Simulation summary

BiVO4 (Cc) | DFT-r2SCAN | calculated bandgap: 2.63 eV
HfNiBeS₄ (Pnma) | r2SCAN+rVV10 | calculated bandgap: 0.73 eV
NiFeHfO5 (Pbam) | r2SCAN+U | calculated bandgap: 0.44 eV
Nb₂RuO₅ (P2₁/m) | DFT-r2SCAN | calculated bandgap: 0.00 eV
TlAuZr (P6₃/mmc) | DFT-HSE06 | calculated bandgap: 0.00 eV
CdMgNd₂Fr₂Po₆ (Amm2) | r2SCANh (remark: 4f levels left out) | calculated bandgap: 2.03 eV
Sr(VO)2(PO4)2 (Fdd2) | r2SCAN+U | calculated bandgap: 1.64 eV
V₂BaAs₂ (I4/mmm) | DFT-r2SCAN | calculated bandgap: 0.00 eV
barium zirconium borate (R3̄c) | DD-r2SCANH with spin-orbit coupling | calculated bandgap: 7.75 eV
AlSi₂C₂N (Cmc2₁) | DFT-HSE06 | calculated bandgap: 3.71 eV
PdNi₃Cr₃ (Cmcm), no spin | DFT-r2SCAN | calculated bandgap: 0.00 eV
PdHfSe3 (P-3m1), no spin | r2SCAN+rVV10 | calculated bandgap: 0.00 eV
alpha-NbO2 (I41/a), no spin | r2SCAN+rVV10 | calculated bandgap: 0.70 eV [observed: NbO2 (I41/a): band gap = 0.88 eV]
Cu₂Co₃Y (P6/mmm) | DFT-r2SCAN | calculated bandgap: 0.00 eV
MnRuO₇S (P1̄) | r2SCAN+U+rVV10 | calculated bandgap: 0.45 eV
Ta₂Al₂ScAuBa₆O₁₈ (Immm) | DFT-HSE06 | calculated bandgap: 2.35 eV